Formula & Symmetry & Theory & Remark & ΔE$_{f}$ [eV per atom] \\
\hline
NbPt2Al3 & P4/mmm & DFT (LDA) & doubtful: it includes the strain energy of another functional's geometry & -0.75 \\